{"compound": "21R-SiC", "system": "Se-for-Si substitution (site 1 of 7), with 14.3% selenium", "method": "PBEsol+D3", "remark": "doubtful: the moment doesn't fit the electron count, so bands are partly filled on this k-mesh", "M_tot per cell [Bohr magnetons]": 0.866, "maximum atom-resolved spin moment [Bohr magnetons]": 0.528}
{"compound": "Ca2Ga2O5", "space_group": "Ima2", "system": "C substituting for O (4-fold site), 1 in 20", "method": "GGA-PBEsol", "M_tot per cell [Bohr magnetons]": 2}
{"compound": "ordered HfGe₀.₅Si₀.₅O₄", "space_group": "#35", "system": "vanadium-for-Si substitution, substitution level 1/4", "method": "GGA-PBEsol", "M_tot per cell [Bohr magnetons]": 1, "maximum atom-resolved spin moment [Bohr magnetons]": 0.776}
{"compound": "AlNbO₄ (aluminum niobium oxide)", "space_group": "#216", "system": "neutral Al on the Nb site, cell size N_atoms = 24", "method": "HLE16", "M_tot per cell [Bohr magnetons]": 2, "maximum atom-resolved spin moment [Bohr magnetons]": 0.428}
{"compound": "zinc-blende InAs", "system": "Pt-for-In substitution, substitution level 1/16", "method": "SCAN+rVV10", "remark": "doubtful: the moment doesn't fit the electron count, so bands are partly filled on this k-mesh", "M_tot per cell [Bohr magnetons]": 1.594, "maximum atom-resolved spin moment [Bohr magnetons]": 0.447}
{"compound": "ordered LiCl₀.₅Br₀.₅", "space_group": "#115", "system": "S-for-Br substitution, substitution level 1/8", "method": "GGA-PBEsol", "M_tot per cell [Bohr magnetons]": 1, "maximum atom-resolved spin moment [Bohr magnetons]": 0.399}
{"compound": "Cs₄RhO₄ (cesium rhodium oxide)", "space_group": "#12", "system": "P-for-O substitution, substitution level 1/16", "method": "GGA-PBEsol", "M_tot per cell [Bohr magnetons]": 9, "maximum atom-resolved spin moment [Bohr magnetons]": 1.344}
{"compound": "tetragonal PbTiO3", "space_group": "P4mm", "system": "Rh substituting for Pb, 1 in 8", "method": "r²SCAN", "M_tot per cell [Bohr magnetons]": 1, "maximum atom-resolved spin moment [Bohr magnetons]": 0.754}
{"compound": "WOCl₄", "space_group": "#79", "system": "Ta-for-W substitution, substitution level 1/5", "method": "r2SCAN+rVV10", "M_tot per cell [Bohr magnetons]": 0.999, "maximum atom-resolved spin moment [Bohr magnetons]": 0.136}
{"compound": "Mn₂Cr₃AlSe₈ (manganese chromium aluminum selenide)", "space_group": "#166", "system": "neutral Mn vacancy, cell size N_atoms = 28", "method": "LDA", "M_tot per cell [Bohr magnetons]": 31, "maximum atom-resolved spin moment [Bohr magnetons]": 4.484}
{"compound": "Sr₂Zn₂P₃ (strontium zinc phosphide)", "space_group": "#2", "system": "Sn-for-P substitution (4-fold site), substitution level 1/12", "method": "r²SCAN", "remark": "doubtful", "M_tot per cell [Bohr magnetons]": 0.222, "maximum atom-resolved spin moment [Bohr magnetons]": 0.038}
{"compound": "wolframite-type InNbO₄", "system": "Pt-for-In substitution, substitution level 1/8", "method": "AM05", "M_tot per cell [Bohr magnetons]": 1, "maximum atom-resolved spin moment [Bohr magnetons]": 0.511}
{"compound": "LaAlGeO₅", "space_group": "#15", "system": "neutral Al vacancy, cell size N_atoms = 48", "method": "SCAN+rVV10", "remark": "doubtful: the moment doesn't fit the electron count, so bands are partly filled on this k-mesh", "M_tot per cell [Bohr magnetons]": 2.056, "maximum atom-resolved spin moment [Bohr magnetons]": 0.623}
{"compound": "delafossite AgInO₂", "space_group": "#166", "system": "Re-for-Ag substitution, substitution level 1/7", "method": "SOGGA11", "remark": "doubtful: a missing or small moment may come from starting with too little spin, or none", "M_tot per cell [Bohr magnetons]": 0.000, "maximum atom-resolved spin moment [Bohr magnetons]": 0.000}
{"compound": "stannite Cu₂ZnSnS₄", "system": "Cr-for-Cu substitution, substitution level 1/8", "method": "GGA-PBEsol", "remark": "doubtful: the moment doesn't fit the electron count, so bands are partly filled on this k-mesh", "M_tot per cell [Bohr magnetons]": 4.628, "maximum atom-resolved spin moment [Bohr magnetons]": 3.418}
{"compound": "MnFeBr₄ (manganese iron bromide)", "space_group": "#166", "system": "S-for-Br substitution (next to 3 Mn), substitution level 1/16", "method": "r²SCAN", "M_tot per cell [Bohr magnetons]": 35.39, "maximum atom-resolved spin moment [Bohr magnetons]": 4.581}
{"compound": "MgPdF₆ (magnesium palladium fluoride)", "space_group": "#148", "system": "Na-for-Mg substitution, substitution level 1/4", "method": "LDA", "M_tot per cell [Bohr magnetons]": 0.961, "maximum atom-resolved spin moment [Bohr magnetons]": 0.125}
{"compound": "YCuS₂ (yttrium copper sulfide)", "space_group": "#62", "system": "As-for-S substitution (4-fold site), substitution level 1/16", "method": "HSE06", "remark": "doubtful", "M_tot per cell [Bohr magnetons]": 0.500, "maximum atom-resolved spin moment [Bohr magnetons]": 0.155}
{"compound": "Cs₂KIrF₆ (cesium potassium iridium fluoride)", "space_group": "#225", "system": "Cd-for-Ir substitution, substitution level 1/4", "method": "GGA-PBEsol", "M_tot per cell [Bohr magnetons]": 1}
{"compound": "MgMn₂P₂O₈F₂", "space_group": "#2", "system": "Si-for-P substitution, substitution level 1/4", "method": "mTASK", "M_tot per cell [Bohr magnetons]": 1, "maximum atom-resolved spin moment [Bohr magnetons]": 3.938}
{"compound": "Ag₃NO₃Se", "space_group": "#161", "system": "Ge-for-Se substitution, substitution level 1/4", "method": "rev-vdW-DF2", "M_tot per cell [Bohr magnetons]": 0.001, "maximum atom-resolved spin moment [Bohr magnetons]": 0.000}
{"compound": "monoclinic Sr₂SiO₄", "system": "Ir-for-Si substitution, substitution level 1/4", "method": "GGA-PBEsol", "M_tot per cell [Bohr magnetons]": 3}
{"compound": "wakefieldite (YVO₄)", "system": "Ta-for-Y substitution, substitution level 1/6", "method": "r²SCAN", "M_tot per cell [Bohr magnetons]": 1.942, "maximum atom-resolved spin moment [Bohr magnetons]": 0.577}
{"compound": "Ga₂SSe₂", "space_group": "#44", "system": "neutral Ga vacancy, cell size N_atoms = 45", "method": "vdW-DF2", "M_tot per cell [Bohr magnetons]": 1, "maximum atom-resolved spin moment [Bohr magnetons]": 0.402}